| formula | symmetry | functional | result |
|---|---|---|---|
| ordered BaHf₀.₅Zr₀.₅O₃ | P4/mmm, #123 | PBEsol | length of lattice vector a 4.172 angstrom; lattice parameter c 8.347 angstrom |
| Mg₂PbO₄ | Fd3̄m, #227 | PBE | length of lattice vector a 8.840 angstrom; mass density 6.150 g cm⁻³; mean NN distance 2.105 angstrom; average nearest-neighbor distance around Pb (CN = 4) 2.105 angstrom |